Simulation summary

1. LaAlO3 glass, one N2 molecule, at one cell's bottleneck, in a ring of 2 Al, 2 La and 4 O atoms, centred 1.54 Å from the nearest atom of the undisturbed glass, closest contact N to O 2.32 Å: r²SCAN on r²SCAN+rVV10 geometries (remark: not checked against measurements; a learned potential made the glass; bonds of the glass change; a lower path may be missing) permeation activation energy E_P (maximum along the most favorable pathway through the glass, measured from the free gas) 3.44 eV, percolation barrier for diffusion through the glass, measured from the deepest site 2.51 eV
2. β-Ga2O3(010) hydroxylated to 5.8 terminal OH and 5.8 bridging OH per nm², etch step *Ga + *OH + HCl(g) + H2O(g) → *Ga-Cl + H2O(g) + H2O(g) (HCl turning OH into H2O, with H2O as the proton's relay), 1.37 nm² cell: r²SCAN+rVV10 (remark: not checked against measurements) E_coads (both molecules before reaction, negative when bound) -1.36 eV, relative energy of the separated products (separated reactants = 0) 0.01 eV, energy of the separated products relative to the separated reactants for the best site found -0.61 eV, energy of reaction from infinitely separated reactants to surface-bound products prior to desorption -2.08 eV
3. bare AlN(10-10) surface, ordered monolayer of the phosphonic acid C7H9O3P (R-PO(OH)2 → RPO3H* + H*, R = benzyl, H* on a surface anion): optB88-vdW on rev-vdW-DF2 geometries (remark: this kind of calculation missed its lab check; at one density or more, protons moved, so the layer isn't quite the equation's product; at one density or more, the molecules pull a cation off the surface, and may etch it) optimal packing density among 2.59, 3.24 and 4.32 (lowest energy per molecule) 2.59 molecules/nm²
4. bixbyite In2O3 (Ia-3), Ga_In–Ga_In center, charge +1, spin 1/2, on the In site with 6 O at a mean 2.18 Å and the In site with 6 O at a mean 2.19 Å, about C1 symmetry, nucleus: In with 6 O at 2.13 to 2.21 Å, 2.19 Å from the atom with the most spin: r²SCAN on HSE06 geometries (remark: the isotropic part lacks core polarization) isotropic part of the ¹¹⁵In hyperfine interaction -118 MHz, anisotropic ¹¹⁵In hyperfine interaction constant b (A∥ = a + 2b) -3.34 MHz
5. amorphous In-Ga-Zn-O (In:Ga:Zn = 2:1:3), In atom (bonded to 6 O; 3.45 Å from the defect) at an O vacancy holding one H (charge +1; as H on metal; the missing O was bonded to 3 In and 1 Zn; nearest metals In at 2.0 Å, Zn at 2.3 Å, In at 2.4 Å, In at 2.5 Å and Zn at 2.8 Å): HSE06 on r²SCAN geometries (remark: such values missed their lab check, which had only other elements; a learned potential made the glass) quadrupole coupling constant C_Q of ¹¹⁵In -239 MHz
6. diamond-cubic Ge, substitutional vanadium, at the measured lattice, charge -1, spin 1, about Td symmetry, nucleus: V with 4 Ge at 2.46 to 2.47 Å, part of the defect and with the most spin: hybrid DFT (HSE06) (remark: transition-metal guests' couplings missed their lab check; the orbital term is left out, and may be large) principal ⁵¹V hyperfine coupling constant of smallest magnitude -40.1 MHz, ⁵¹V principal hyperfine parameter A_ii of intermediate magnitude -40.1 MHz, ⁵¹V HFC tensor eigenvalue with the largest absolute value -40.1 MHz, core spin-polarization contribution to A_iso(⁵¹V) -279 MHz
7. Ru(c-CCHCHCHCHCH)* → Ru* + c-CCHCHCHCHCH* on Ru(10-15): harmonic transition-state theory on r²SCAN+rVV10//rev-vdW-DF2 (remark: the same calculation in rev-vdW-DF2 missed its lab check on barriers; an adsorbate's ring lies on the surface, and has nearly left its metal; no saddle, and the path may rise further) log10 of the forward rate constant in s⁻¹ at 200 °C 8.8, log10 of the forward rate constant in s⁻¹ at 300 °C 9.4, log10 of the forward rate constant in s⁻¹ at 400 °C 9.9
8. scission of the Si-N bond of Si(OH)3-NHSi(NH2)3 (a Si3N4 model cluster) by OH⁻ in aqueous solution, 3 further explicit waters, etchant at 1 mol/L, associative path: r²SCAN-D4/SMD//B3LYP-D4 (remark: this method missed its lab check; the change with temperature is unreliable; ωB97M-V's Si-N barriers are far below those from measured etch rates) log10(k_Eyring/s⁻¹) per bond at 80 °C with 1 mol/L etchant 4.2
9. Pd_4 on clean rutile TiO2(110), lowest form found, unreacted with the surface: rev-vdW-DF2 (remark: the same calculation in r2SCAN+rVV10 missed its lab check; depends on the slab's thickness) E_b/n relative to isolated adatoms (positive = attractive) 0.83 eV, detachment energy of one atom to an isolated adatom 1.54 eV, E_f/atom, referenced to the bulk metal 1.52 eV, per-atom atomization energy of the supported cluster, to free atoms and the bare surface 2.51 eV, ΔE of fission into supported clusters of size 2 and 2 1.93 eV
10. electrode reaction [WOCl(OH)2(H2O)2](aq) + e⁻ → [WCl(OH)4(H2O)]⁻(aq): LC-ωPBE-D3(BJ)/SMD//B3LYP-D4 with no outer waters and a literature proton hydration energy (remark: the same calculation in ωB97M-V/SMD missed its lab check; the method's mean absolute error on like measurements is 0.44 V) E° vs SHE -1.00 V
11. polar orthorhombic (Pca21) ZrO2 with Sr on 6.25% of the cation sites and Ta on 12.5% of the cation sites, stress-free, one quasi-random Zr26Ta4Sr2O64 cell: r²SCAN+rVV10 V per cation 34.27 Å^3, mean anion polar displacement (fluorite reference) 0.255 Å
12. ordered In0.125Al0.875N (Cm), Re_In center, an ordered alloy, with chemical potentials relative to the elements of -0.07 eV for Re and 0 eV for In: r²SCAN with HSE06 band edges (remark: an unsure finite-size correction; not checked against measurements) ΔE_f(q = +4) with the Fermi energy at the VBM -3.15 eV, ΔE_f(q = +3) with the Fermi energy at the VBM -2.94 eV
13. Si migration at Rh(110) (toward the bulk), 1.6 Si atoms/nm², from its most stable site on the surface to that 2.15 to 4.3 Å deep: rev-vdW-DF2 (remark: not checked against measurements; a whole plane shifted sideways, so it may depend on the slab's size; the saddle leads to a state with a displaced host atom) overall energy barrier without zero-point correction 4.11 eV, shift in activation energy due to zero-point vibrations 0.01 eV, frequency prefactor evaluated at 300 °C 1.8e+12 s⁻¹
14. isolated Fe adatom on H-terminated 4H-SiC(0001) (one H per topmost Si): transition-state theory on HSE06//r²SCAN+rVV10 with r²SCAN+rVV10's prefactor (remark: the same calculation in r2SCAN+rVV10 missed its lab check on barriers) k_hop per path along the easiest direction (T = 25 °C) 150 s⁻¹, k_hop per path along the easiest direction (T = 100 °C) 22000 s⁻¹, k_hop per path along the easiest direction (T = 250 °C) 6.2e+06 s⁻¹, k_hop per path along the easiest direction (T = 400 °C) 1.4e+08 s⁻¹
15. reaction Co(EtCp)2* + O* → Co(cyclo[C(CHCH3)CHCHCHCH])(EtCp)* + OH* on Co(0001): rev-vdW-DF2 (remark: this method puts whole depositions too far uphill; an adsorbate's ring lies on the surface, and has nearly left its metal) ΔE_r (each adsorbed species calculated separately) -0.64 eV
16. amorphous In-Ga-Zn-O (In:Ga:Zn = 4:1:1), O atom (bonded to 1 In, 1 Ga and 2 Zn; 3.95 Å from the defect) at an O vacancy with one H 3.2 Å away (charge -1; as H on metal; the missing O was bonded to 2 In, 1 Ga and 1 Zn; the metals nearest to the vacant site are Ga at 1.5 Å, In at 1.9 Å, In at 2.1 Å, Ga at 3.7 Å and In at 3.8 Å): DFT (r2SCAN) (remark: such values missed their lab check; a learned potential made the glass; it may ionize in a larger cell; metals trap two of the electrons, and in HSE06 such forms are almost never as stable as charge +1; includes a lasting rearrangement of the glass) NQCC C_Q for ¹⁷O -3.17 MHz, electric-field-gradient (EFG) asymmetry η 0.87